Computed values

formula, space group, case, theory, zero-frequency dielectric constant ε(0) given to AMSET, effective polar optical phonon energy ħω_po [meV]
AgAuSiSe3, Cc, "temperature: 600, bands: hse06, carriers: electrons, doping: 19", phonons at Γ and the response to a field (r2SCAN), 9.5, 17
NaMgBi, P4/nmm, "temperature: 900, bands: hse06, carriers: holes, doping: 19", phonons at Γ and the response to a field (r2SCAN+rVV10), 16.6, 19
Sr3PtAs2, R-3c, "temperature: 600, bands: hse06, carriers: electrons, doping: 19", phonons at Γ and the response to a field (r2SCAN), 16.1, 18
BiGeTe3, R-3, "temperature: 900, carriers: holes, doping: 19", phonons at Γ and the response to a field (r2SCAN+rVV10), 27.8, 15
cinnabar mercuric telluride, -, "temperature: 600, bands: hse06, carriers: holes, doping: 19", phonons at Γ and the response to a field (r2SCAN), 28.9, 9
SrPt4As6, C2/c, -, phonons at Γ and the response to a field (r2SCAN), 25.7, 18
CuHgZnGaTe4, I-4, "temperature: 900, bands: hse06, carriers: holes, doping: 19", phonons at Γ and the response to a field (r2SCAN), 15.3, 15
La3Cu3Bi2Sb2, I213, "temperature: 300, bands: hse06, carriers: holes, doping: 19", phonons at Γ and the response to a field (r2SCAN+rVV10), 28.8, 16
Li2HfTiRh2GeSi, R3m, "temperature: 900, bands: hse06, carriers: holes, doping: 19", phonons at Γ and the response to a field (r2SCAN), 28.4, 33
sulvanite-type Cu3VTe4, P-43m, "temperature: 600, bands: hse06, carriers: electrons, doping: 19", phonons at Γ and the response to a field (r2SCAN+rVV10), 11.4, 13
Au4WO5, I-4, "temperature: 600, bands: hse06, carriers: holes, doping: 19", phonons at Γ and the response to a field (r2SCAN+U), 5.9, 59
OsMo2Te4, P-1, "temperature: 600, bands: hse06, carriers: electrons, doping: 19", phonons at Γ and the response to a field (r2SCAN+rVV10), 18.6, 21
Sr2GeI2, P21/m, "temperature: 600, bands: hse06, carriers: holes, doping: 19", phonons at Γ and the response to a field (r2SCAN+rVV10), 10.3, 17
Ag2HgSiTe4, I-4, "temperature: 300, bands: hse06, carriers: electrons, doping: 19", phonons at Γ and the response to a field (r2SCAN), 15.5, 10
BiSbSe4, Cm, "temperature: 600, bands: hse06, carriers: electrons, doping: 19", phonons at Γ and the response to a field (r2SCAN+rVV10), 86.9, 16
ordered Mg0.5Zn0.5Sb2, F222, "temperature: 600, bands: hse06, carriers: holes, doping: 19", phonons at Γ and the response to a field (r2SCAN+rVV10), 22.9, 17